Computed values

crystal; symmetry; system; observed; theory; remark; result
tetragonal iron hemiboride (310); No. 140; -; Fe2B (I4/mcm): work function 3.3 eV; r2SCAN meta-GGA; -; work function φ 4.4 eV
Hf4CoAg; P4/mmm; -; -; r2SCAN meta-GGA; -; "crystal elongation from the Wulff construction 1; flatness of the equilibrium crystal habit 1.33; dominant facet family's share of the equilibrium crystal shape (ECS) area 37.2 %; mean surface energy of the equilibrium morphology 1.85 J/m²; formation energy of a 5 nm nanoparticle 0.117 eV atom⁻¹"
Ga4Pt4Rb (100); No. 87; -; -; RPBE; relaxed again to a volume 11% larger than its try's; RPBE-calculated adsorption energy E_ads for CH3 0.81 eV
Mg8O16V5; No. 2; -; -; r²SCAN+U; -; mean atomic volume 10 Å3/atom
C2HfTa; No. 166; NSP calculation; -; r2SCAN meta-GGA; -; ΔE_f -0.9 eV atom⁻¹
Ir2O6Sn (021); No. 12; -; -; r²SCAN+rVV10; -; γ_surf 1.9 J/m²
As16Be7Ge8Ru (02-1); No. 1; -; -; r2SCAN meta-GGA; -; γ_surf 0.8 J/m²
BT2; No. 5; -; -; r2SCAN meta-GGA; -; ΔE_f -3.4 eV atom⁻¹
CdCuO4V; No. 63; -; -; HSE06 hybrid DFT; -; calculated direct gap E_g^dir 2.43 eV
Al2MgTe4; No. 82; -; -; HSE06 hybrid DFT; -; calculated direct gap E_g^dir 2.98 eV
Li3LaPt2; P6/mmm; -; -; r2SCAN meta-GGA; -; calculated band gap 0.0 eV
Al3Ir2; No. 164; -; -; r2SCAN meta-GGA; -; mean atomic volume 15 Å3/atom
D022 Pt3V; No. 139; -; -; r2SCAN meta-GGA; -; incompressibility 256 GPa
RuSi3Th (213); No. 107; -; -; r2SCAN meta-GGA; -; γ_surf 1.6 J/m²
CdNb36O96Sr5; No. 5; -; -; r2SCAN meta-GGA; -; mean atomic volume 13 Å3/atom
BeCd3S4; No. 121; -; -; r2SCAN meta-GGA; -; ΔE_f -0.9 eV atom⁻¹